r2SCAN meta-GGA run on MgVF5 (C2/c) finished: mean distance from the V site to its 7 nearest neighbours = 2.060 Å